Formula & Space group & Method & Remark & Electron effective mass m* [m_e] \\
\hline
tetragonal Rb2RhBr2F4 & I4/mmm, No. 139 & r2SCAN & - & 48.00 \\
rhombohedral Mg2Ga3CrS8 & R-3m, No. 166 & r2SCAN & - & 0.41 \\
cubic CuAlCr4Te8 & F-43m, No. 216 & r²SCAN+rVV10 & - & 1.20 \\
C5H12ClNO & P21/c & r²SCAN+rVV10 & - & 3.30 \\
monoclinic Cs2BaThS4 & P2/m, No. 10 & r²SCAN+rVV10 & - & 0.64 \\
tetragonal K2AgNpO6 & I4/mmm, No. 139 & r2SCAN & Its Ag is formally divalent, but has no moment here. Opposed spins weren't tried, and may lie lower and have a far wider gap, so this state and its values may be false & 2.10 \\
monoclinic Tl3ErTm2Te6 & C2/m, No. 12 & r²SCAN+rVV10 & - & 0.52 \\
rhombohedral Tl2HgThBr6 & R3, No. 146 & r²SCAN+rVV10 & - & 7.30 \\